Formula	Symmetry	Method	Remark	top zone-centre optical mode [1/cm]
Pt₃S₂Se₄	C2/m, no. 12	DFT (PBEsol)	without LO-TO splitting	312
intermetallic HfTi₂Fe	P4/mmm, no. 123	PET-OMat-S (machine-learned potential)	without LO-TO splitting	284
ordered In₀.₆Ga₀.₂Al₀.₂As	R3m, no. 160	DFT (PBEsol)	without LO-TO splitting	354
HfZrTi₄N₆ (hafnium zirconium titanium nitride)	C2/m, no. 12	MACE-MPA-0 (machine-learned potential)	without LO-TO splitting	561
ordered BiSbSe₁.₅Te₁.₅	Cm, no. 8	PET-MAD-S 1.6 (machine-learned potential)	without LO-TO splitting	186
lithium indium ditelluride (LiInTe₂)	P3m1, no. 156	PET-OMat-S+D3(BJ) (machine-learned potential)	without LO-TO splitting	387
intermetallic CoPt	Pmma, no. 51	MEAM (force field)	without LO-TO splitting	220
In₆As₅Sb	Cm, no. 8	PET-OMAD-S (machine-learned potential)	without LO-TO splitting	221
Mo2Co2NiSi4	P3m1	PET-OMat-S (machine-learned potential)	without LO-TO splitting	349
CdZn₂SSe₂	Cm, no. 8	PET-OMAD-S (machine-learned potential)	without LO-TO splitting	299
intermetallic MnCoPd₂	Pmmm, no. 47	DFT (PBE)	without LO-TO splitting	219
HfMoO5	Pmn21	DFT (PBEsol)	without LO-TO splitting	946